DFT results

compound & system & functional & remark & result \\
\hline
SiO$_{2}$ layer on the (111) surface of silicon & Si atom (bonded to 4 Si at 2.36 to 2.42 Å; 2.4 Å from the defect's centre; 1.5 Å into the Si from the interface) at a Si vacancy (charge 0; 0.9 Å into the Si from the interface) in a stack & HSE06 ΔSCF & atoms' shifts narrowly missed their lab check; one small model of the interface; the frozen core made Si's shifts 12% too large in test molecules & defect-induced shift in the Si 2p binding energy of the same atom -0.02 eV \\
nitrided SiO$_{2}$ on Si$_{0.75}$Ge$_{0.25}$(110) pseudomorphic to Si & Si atom (bonded to 2 Si at 2.35 to 2.37 Å and 1 Ge at 2.42 Å; 0.0 Å from the defect's centre; 0.6 Å into the Si0.75Ge0.25 from the interface) at a Si dangling bond (backed by two Si and one Ge) (charge -1; 0.6 Å into the Si0.75Ge0.25 from the interface) in a stack & HSE06 ΔSCF & atoms' shifts narrowly missed their lab check; one small model of the interface; the frozen core made Si's shifts 12% too large in test molecules & defect-induced shift in the Si 2p binding energy of the same atom -1.49 eV \\
pseudomorphic Si0.5Ge0.5 on Si(001) & Si atom (bonded to 3 Si at 2.35 to 2.49 Å; 2.1 Å from the defect's centre; 0.6 Å into the Si from the interface) at a Si vacancy (charge 0; 2.0 Å into the Si from the interface) in a stack & HSE06 ΔSCF & atoms' shifts narrowly missed their lab check; one small model of the interface; the frozen core made Si's shifts 12% too large in test molecules & defect-induced shift in the Si 2p binding energy of the same atom -0.09 eV \\
Si$_{2}$N$_{2}$O layer on the (001) surface of silicon & Si atom (bonded to 1 N at 1.76 Å and 3 Si at 2.35 to 2.47 Å; 1.3 Å from the defect's centre; 0.7 Å into the Si from the interface) at an O vacancy (charge 0; 0.5 Å into the amorphous Si2N2O from the interface) in a stack & PBEsol ΔSCF on HSE06 geometries & atoms' shifts narrowly missed their lab check; one small model of the interface; the frozen core made Si's shifts 12% too large in test molecules & Si 2p BE shift (zero at the mean line inside defect-free Si) 0.72 eV; initial-state contribution to the Si 2p core-level shift relative to the mean line position inside the defect-free Si 0.44 eV; Si 2p XPS shift, screening part (ref. average peak position inside defect-free silicon) 0.28 eV \\